Simulation summary

According to DFT-PBE, FeIr<sub>2</sub>Sb<sub>2</sub> (space group P-6m2) has a mean atomic volume of 17.6 A^3/atom.